First-principles data

Crystal; Case; Functional; Remark; Integrated IR absorption intensity per cell, polarised along the surface normal [km/mol]
α-cristobalite SiO2(101) with 4.9 single silanols per nm²; "band of the bend of SiH bonded to two N and O (the lower in wavenumber of 2 such; one mode per cell) at the reacting site after the step O-SiMe3* + SiH(NMe2)3 → O-SiH(NMe2)2* + SiMe3(NMe2) (earlier: SiMe3(NMe2) binds at O-H and loses NMe2 as HNMe2), 1.6 nm² cell"; GGA-PBEsol; "not checked against measurements; the product may have lower forms"; 13